DFT results

| Compound | Space group | Case | Theory | Result |
|---|---|---|---|---|
| Zn₃AuPt₂ | No. 123 | pressure: 3 GPa | BEEF-vdW | wavenumber of the lowest-lying optical phonon at the Brillouin zone centre (negative if imaginary) 43.38 cm-1 |
| CsCl-type MnNi | - | +3% [111] uniaxial strain | LDA | density of electronic states g(E) within roughly 0.2 eV on either side of the Fermi level 0.736 states/eV per atom; mean Fermi velocity ⟨vF⟩ 3.430 10⁵ m/s; spin polarization near the Fermi level -65.31 %; largest local magnetic moment (spin contribution) 3.588 Bohr magnetons; energy relative to the unstrained structure 8.722 meV/atom; σ (uniaxial, tension positive) 7.892 GPa |
| Sb₂S₂Se | No. 166 | - | PET-MAD-S 1.6+D3(BJ) (machine-learned potential) | elastic constant C44 22.33 GPa; Poisson's ratio νH in the Hill approximation 0.264 |
| RhNa₂O₂F | No. 164 | - | GGA-PBEsol | formation energy from the elements -1.68 eV/atom |
| InNaH₄ | No. 63 | - | r2SCAN+D3(BJ)-ATM | average volume per atom 14.5 Å^3/atom |
| Sr2AgZn | Amm2 | - | MACE-MPA-0 (machine-learned potential) | formation energy from the elements -0.27 eV/atom |
| MnFeCaGe₂ | No. 119 | - | r²SCAN | net magnetic moment μ 1.19 μ_B/atom |
| ZrScSiGeAs₂ | No. 25 | - | r²SCAN | density of electronic states g(E) within roughly 0.4 eV on either side of the Fermi level 0.494 states/eV per atom; maximum phonon frequency at Γ (simulation cell) 280.6 cm-1; energy of mixing ΔE_mix (reference states: ScZrGe₂As₂ and ScZrSi₂As₂, both in space group P4mm) 4.448 meV/atom |
| strontium metavanadate | No. 12 | - | optB88-vdW | calculated Eg (direct) 2.417 eV |
| PbBa₄O₅ | No. 79 | (001)-plane biaxial strain: +3% | GW (G0W0 from HSE06) | calculated band gap 3.88 eV |
| ZrTiTa4Mo6 | C2/m | at 7.5 GPa | HSE | density of electronic states g(E) within roughly 0.4 eV on either side of the Fermi level 0.827 states/eV per atom |
| Zr₂S | No. 164 | - | r²SCAN | ρ_calc 5.842 g/cc; unit-cell parameter a 3.527 angstrom |